Relaxed structures from a DFT study of Ir at the Σ19 (116)[1-10] symmetric tilt grain boundary in bcc Mo

They can include metastable forms and reference structures, such as a clean host or a free molecule. Learned potentials proposed many of the starting structures, and made any amorphous part.

A slab (IrMo107), relaxed in r2SCAN with the first 14 atoms held:
108
Lattice="4.4559 6.867 0 -4.4559 6.867 0 0 0 39.98" pbc="T T F"
Mo -1.113 6.954 18.646
Mo 3.343 6.954 18.646
Mo 1.115 4.88 19.193
Mo 1.115 11.747 19.193
Mo -1.113 2.616 19.312
Mo -1.113 9.483 19.312
Mo 1.115 2.745 20.704
Mo -1.113 4.949 20.741
Mo 1.115 9.612 20.704
Mo -1.113 11.816 20.741
Mo -3.341 7.062 21.288
Mo 1.115 7.062 21.288
Mo -1.113 2.389 22.086
Mo -1.113 9.256 22.086
Mo -1.113 4.169 6.501
Mo -1.113 11.036 6.501
Mo 1.115 1.924 7
Mo 1.115 8.791 7
Mo -1.113 6.514 7.424
Mo 3.343 6.514 7.424
Mo 1.115 4.425 7.796
Mo 1.115 11.292 7.796
Mo -1.113 2.306 8.276
Mo -1.113 9.173 8.276
Mo -3.341 6.994 8.816
Mo 1.115 6.994 8.816
Mo -1.113 4.835 9.397
Mo -1.113 11.701 9.397
Mo 1.115 2.667 9.898
Mo 1.115 9.534 9.898
Mo -1.113 7.355 10.407
Mo 3.343 7.355 10.407
Mo -3.341 5.183 10.885
Mo 1.115 5.183 10.885
Mo -1.113 3.004 11.396
Mo -1.113 9.871 11.396
Mo -3.341 7.704 11.908
Mo 1.115 7.704 11.908
Mo -1.113 5.543 12.441
Mo 3.343 5.543 12.441
Mo 1.115 3.382 12.954
Mo 1.115 10.249 12.954
Mo -1.113 8.07 13.437
Mo 3.343 8.07 13.437
Mo -3.341 5.912 13.975
Mo 1.115 5.913 13.975
Mo -1.113 3.74 14.47
Mo -1.113 10.607 14.47
Mo -3.341 8.427 14.96
Mo 1.115 8.427 14.959
Mo -1.113 6.262 15.511
Mo 3.343 6.262 15.511
Mo 1.115 4.109 16.024
Mo 1.115 10.976 16.023
Mo -1.113 1.897 16.449
Mo -1.113 8.764 16.449
Mo -3.341 6.625 17.088
Mo 1.115 6.625 17.088
Mo -1.113 4.499 17.548
Mo -1.113 11.366 17.548
Mo 1.115 2.257 17.934
Mo 1.115 9.125 17.934
Mo 1.115 4.636 22.433
Mo 1.115 11.505 22.433
Mo -1.112 6.749 22.875
Mo 3.342 6.749 22.875
Mo 1.115 2.023 23.543
Mo 1.115 8.887 23.541
Mo -1.113 4.237 23.961
Mo -1.113 11.103 23.961
Mo -3.341 6.388 24.46
Mo 1.115 6.385 24.463
Mo -1.112 8.546 25.033
Mo 3.342 8.546 25.033
Mo 1.115 3.863 25.513
Mo 1.115 10.731 25.511
Mo -1.115 6.035 26.005
Mo 3.344 6.035 26.005
Mo -3.341 8.194 26.541
Mo 1.115 8.195 26.54
Mo -1.11 3.505 27.029
Mo -1.116 10.372 27.029
Mo -3.341 5.66 27.535
Mo 1.115 5.671 27.554
Mo -1.115 7.825 28.075
Mo 3.344 7.825 28.075
Mo 1.115 3.132 28.588
Mo 1.115 9.997 28.577
Mo -1.101 5.306 29.105
Mo 3.331 5.306 29.105
Mo -3.341 7.463 29.568
Mo 1.115 7.477 29.582
Mo -1.115 2.79 30.087
Mo -1.111 9.656 30.087
Mo 1.115 4.965 30.617
Mo 1.115 11.819 30.584
Mo -1.09 7.119 31.172
Mo 3.32 7.119 31.172
Mo 1.115 2.348 31.653
Mo 1.115 9.297 31.7
Mo -1.175 4.549 32.2
Mo -1.051 11.415 32.2
Mo -3.341 6.649 32.541
Mo 1.115 6.783 32.574
Mo -1.041 2.109 32.991
Mo -1.185 8.976 32.991
Ir 1.115 4.306 33.313
Mo 1.115 11.156 33.494

A slab (IrMo107), relaxed in r2SCAN with the first 14 atoms held:
108
Lattice="4.4559 6.867 0 -4.4559 6.867 0 0 0 39.98" pbc="T T F"
Mo -1.113 6.954 18.646
Mo 3.343 6.954 18.646
Mo 1.115 4.88 19.193
Mo 1.115 11.747 19.193
Mo -1.113 2.616 19.312
Mo -1.113 9.483 19.312
Mo 1.115 2.745 20.704
Mo -1.113 4.949 20.741
Mo 1.115 9.612 20.704
Mo -1.113 11.816 20.741
Mo -3.341 7.062 21.288
Mo 1.115 7.062 21.288
Mo -1.113 2.389 22.086
Mo -1.113 9.256 22.086
Mo -1.113 4.169 6.5
Mo -1.113 11.036 6.5
Mo 1.115 1.925 6.999
Mo 1.115 8.792 6.999
Mo -1.113 6.514 7.424
Mo 3.343 6.514 7.424
Mo 1.115 4.425 7.796
Mo 1.115 11.292 7.796
Mo -1.113 2.306 8.276
Mo -1.113 9.173 8.276
Mo -3.341 6.994 8.816
Mo 1.115 6.994 8.816
Mo -1.113 4.835 9.397
Mo -1.113 11.702 9.397
Mo 1.115 2.667 9.897
Mo 1.115 9.534 9.897
Mo -1.113 7.355 10.406
Mo 3.343 7.355 10.406
Mo -3.341 5.183 10.884
Mo 1.115 5.183 10.884
Mo -1.113 3.005 11.396
Mo -1.113 9.872 11.396
Mo -3.341 7.704 11.908
Mo 1.115 7.704 11.908
Mo -1.113 5.543 12.44
Mo 3.343 5.543 12.44
Mo 1.115 3.382 12.954
Mo 1.115 10.249 12.954
Mo -1.113 8.071 13.436
Mo 3.343 8.071 13.436
Mo -3.341 5.913 13.975
Mo 1.115 5.913 13.975
Mo -1.113 3.74 14.47
Mo -1.113 10.607 14.47
Mo -3.341 8.427 14.959
Mo 1.115 8.427 14.959
Mo -1.113 6.262 15.511
Mo 3.343 6.262 15.511
Mo 1.115 4.109 16.023
Mo 1.115 10.976 16.023
Mo -1.113 1.898 16.448
Mo -1.113 8.765 16.448
Mo -3.341 6.626 17.087
Mo 1.115 6.626 17.088
Mo -1.113 4.5 17.547
Mo -1.113 11.367 17.547
Mo 1.115 2.258 17.934
Mo 1.115 9.125 17.934
Mo 1.115 4.638 22.432
Mo 1.115 11.503 22.432
Mo -1.113 6.748 22.878
Mo 3.343 6.748 22.878
Mo 1.115 2.023 23.543
Mo 1.115 8.889 23.545
Mo -1.113 4.237 23.96
Mo -1.113 11.104 23.96
Mo -3.341 6.386 24.461
Mo 1.115 6.388 24.46
Mo -1.113 8.545 25.032
Mo 3.342 8.545 25.032
Mo 1.115 3.863 25.511
Mo 1.115 10.73 25.513
Mo -1.111 6.037 26.005
Mo 3.341 6.037 26.005
Mo -3.341 8.197 26.539
Mo 1.115 8.195 26.556
Mo -1.113 3.51 27.03
Mo -1.113 10.377 27.03
Mo -3.341 5.671 27.538
Mo 1.115 5.671 27.538
Mo -1.11 7.826 28.077
Mo 3.34 7.826 28.077
Mo 1.115 3.123 28.573
Mo 1.115 10 28.591
Mo -1.107 5.305 29.103
Mo 3.337 5.305 29.103
Mo -3.341 7.489 29.564
Mo 1.115 7.468 29.595
Mo -1.112 2.798 30.096
Mo -1.114 9.665 30.096
Mo 1.115 4.926 30.564
Mo 1.115 11.853 30.576
Mo -1.129 7.143 31.156
Mo 3.358 7.143 31.157
Mo 1.115 2.415 31.739
Mo 1.115 9.354 31.703
Mo -1.082 4.563 32.187
Mo -1.143 11.43 32.187
Mo -3.341 6.66 32.545
Ir 1.113 6.713 32.514
Mo -1.165 1.985 32.988
Mo -1.059 8.85 32.988
Mo 1.116 4.274 33.471
Mo 1.115 11.187 33.455

A slab (Mo107), relaxed in r2SCAN with the first 14 atoms held:
107
Lattice="4.4559 6.867 0 -4.4559 6.867 0 0 0 39.98" pbc="T T F"
Mo -1.113 6.954 18.646
Mo 3.343 6.954 18.646
Mo 1.115 4.88 19.193
Mo 1.115 11.747 19.193
Mo -1.113 2.616 19.312
Mo -1.113 9.483 19.312
Mo 1.115 2.745 20.704
Mo -1.113 4.949 20.741
Mo 1.115 9.612 20.704
Mo -1.113 11.816 20.741
Mo -3.341 7.062 21.288
Mo 1.115 7.062 21.288
Mo -1.113 2.389 22.086
Mo -1.113 9.256 22.086
Mo -1.113 4.172 6.5
Mo -1.113 11.039 6.5
Mo 1.115 1.926 6.999
Mo 1.115 8.793 6.999
Mo -1.113 6.517 7.423
Mo 3.343 6.517 7.423
Mo 1.115 4.427 7.795
Mo 1.115 11.294 7.795
Mo -1.113 2.309 8.275
Mo -1.113 9.176 8.275
Mo -3.341 6.997 8.816
Mo 1.115 6.997 8.816
Mo -1.113 4.837 9.397
Mo -1.113 11.704 9.397
Mo 1.115 2.67 9.897
Mo 1.115 9.536 9.897
Mo -1.113 7.357 10.406
Mo 3.343 7.357 10.406
Mo -3.341 5.185 10.884
Mo 1.115 5.185 10.884
Mo -1.113 3.007 11.396
Mo -1.113 9.873 11.396
Mo -3.341 7.706 11.907
Mo 1.115 7.706 11.908
Mo -1.113 5.545 12.44
Mo 3.343 5.545 12.44
Mo 1.115 3.384 12.954
Mo 1.115 10.251 12.954
Mo -1.113 8.072 13.436
Mo 3.343 8.072 13.436
Mo -3.341 5.914 13.975
Mo 1.115 5.914 13.975
Mo -1.113 3.741 14.47
Mo -1.113 10.608 14.47
Mo -3.341 8.429 14.959
Mo 1.115 8.429 14.96
Mo -1.113 6.263 15.511
Mo 3.343 6.263 15.511
Mo 1.115 4.11 16.023
Mo 1.115 10.977 16.024
Mo -1.113 1.899 16.448
Mo -1.113 8.766 16.448
Mo -3.341 6.626 17.088
Mo 1.115 6.627 17.088
Mo -1.113 4.5 17.548
Mo -1.113 11.367 17.548
Mo 1.115 2.259 17.933
Mo 1.115 9.125 17.934
Mo 1.115 4.638 22.434
Mo 1.115 11.504 22.43
Mo -1.113 6.75 22.872
Mo 3.343 6.75 22.872
Mo 1.115 2.025 23.547
Mo 1.115 8.89 23.548
Mo -1.112 4.239 23.959
Mo -1.113 11.106 23.959
Mo -3.341 6.392 24.468
Mo 1.115 6.391 24.463
Mo -1.113 8.553 25.028
Mo 3.343 8.553 25.028
Mo 1.115 3.867 25.514
Mo 1.115 10.736 25.509
Mo -1.107 6.044 25.997
Mo 3.338 6.044 25.997
Mo -3.341 8.197 26.543
Mo 1.115 8.201 26.549
Mo -1.111 3.52 27.031
Mo -1.114 10.387 27.031
Mo -3.34 5.681 27.557
Mo 1.115 5.682 27.555
Mo -1.105 7.839 28.058
Mo 3.336 7.839 28.058
Mo 1.115 3.143 28.577
Mo 1.115 10.009 28.562
Mo -1.11 5.323 29.085
Mo 3.341 5.323 29.085
Mo -3.34 7.466 29.57
Mo 1.115 7.475 29.617
Mo -1.117 2.792 30.083
Mo -1.107 9.659 30.083
Mo 1.115 11.821 30.613
Mo 1.115 4.974 30.67
Mo -1.126 7.126 31.12
Mo 3.357 7.126 31.12
Mo 1.115 2.38 31.616
Mo 1.116 9.309 31.629
Mo -1.098 4.579 32.131
Mo -1.127 11.446 32.131
Mo -3.34 6.642 32.528
Mo -1.029 2.28 33.042
Mo -1.196 9.147 33.042
Mo 1.116 10.931 33.449
Mo 1.116 3.943 33.45
